First-principles data

With mBEEF, we obtain for TaSi<sub>3</sub>Ge<sub>4</sub> (R3m) a density of states N(E) averaged over approximately E<sub>F</sub> ± 0.2 eV of 0.531 states/eV per atom.
Calculations on Sc2As (P4/nmm) with r2SCAN+rVV10 yield a density of states N(E) averaged over approximately E<sub>F</sub> ± 0.2 eV of 0.747 states/eV per atom.
Calculations on ZnNiZr<sub>2</sub> (P4/mmm) with GGA-PBEsol yield a density of states N(E) averaged over approximately E<sub>F</sub> ± 0.2 eV of 1.012 states/eV per atom, a Fermi-surface average of v<sub>F</sub> of 2.715 10⁵ m/s, a Voigt–Reuss–Hill shear modulus of 29.71 GPa, a Young's modulus (Voigt–Reuss–Hill average) of 82.95 GPa, a c<sub>11</sub> of 166.0 GPa and a c<sub>12</sub> of 120.4 GPa.
With r²SCAN, we obtain for Ta2Mo2GeSi (P4mm) a density of states N(E) averaged over approximately E<sub>F</sub> ± 0.2 eV of 0.668 states/eV per atom, a direction-averaged ω<sub>p</sub> of 4.482 eV, an ab-plane unscreened plasma frequency of 5.136 eV, a bare c-axis plasma frequency ω<sub>p</sub>,c of 2.744 eV, a directionally averaged resistivity–mean free path product of 11.43 10⁻¹⁶ Ω m² and a ρλ perpendicular to the c-axis of 9.108 10⁻¹⁶ Ω m².
Calculations on SnRu<sub>2</sub>Zr (Fm-3m) ((001)-plane biaxial strain: +1%) with DFT-LDA yield a density of states N(E) averaged over approximately E<sub>F</sub> ± 0.2 eV of 0.118 states/eV per atom.
With SG4, we obtain for Ga4BAs3Sb2 (R3m) (on the lattice of Al4BAs3Sb2) a density of states N(E) averaged over approximately E<sub>F</sub> ± 0.2 eV of 0.072 states/eV per atom.
With r²SCAN, we obtain for IrV<sub>5</sub> (Cmmm) a density of states N(E) averaged over approximately E<sub>F</sub> ± 0.2 eV of 0.667 states/eV per atom.
With r²SCAN, we obtain for ZnNiAgLa (R3m) (fixed LaRhNiZn cell) a density of states N(E) averaged over approximately E<sub>F</sub> ± 0.2 eV of 0.579 states/eV per atom, a Fermi-surface average of v<sub>F</sub> of 4.507 10⁵ m/s, a direction-averaged ω<sub>p</sub> of 4.588 eV, an ab-plane unscreened plasma frequency of 5.144 eV, a bare c-axis plasma frequency ω<sub>p</sub>,c of 3.197 eV and a directionally averaged resistivity–mean free path product of 13.12 10⁻¹⁶ Ω m².